{"formula": "trigonal Pb2BaTe3", "sg": "P-3m1", "case": "+1% biaxial strain in the (0001) plane, other dimensions held", "xc": "DD-r2SCANH", "calculated smallest direct gap [eV]": 1.844, "median energy of optical transitions [eV]": 3.437}
{"formula": "U", "sg": "Cmcm", "xc": "r2SCAN", "compression modulus [GPa]": 162, "lab value": "bulk modulus = 100 GPa (orthorhombic)"}